Simulation summary

β-Ga2O3 (C2/m), Be on Ga's site next to Li on Ga's site, charge -2, spin 1/2, on the Ga site with 4 O at a mean 1.84 Å and the Ga site with 6 O at a mean 2.00 Å, about C1 symmetry, nucleus: Ga with 4 O at 1.82 to 1.86 Å, 3.57 Å from the atom with the most spin; hybrid DFT (HSE06); ⁶⁹Ga quadrupole coupling constant: -20.4 MHz; EFG asymmetry parameter η: 0.39; N↑ − N↓ in the atom's Voronoi cell: -0.001 electrons; p-orbital spin population in the atom's PAW sphere: -0.001 electrons
wurtzite GaN, complex formed by iron on the gallium site and scandium on the gallium site, charge 0, spin 5/2, about C1 symmetry, nucleus: Ga with 4 N at 1.94 to 1.95 Å, 3.16 Å from the atom with the most spin, mean of 2 alike; PBEsol on HSE06 geometries; ⁶⁹Ga quadrupole coupling constant: 2.81 MHz; N↑ − N↓ in the atom's Voronoi cell: 0.014 electrons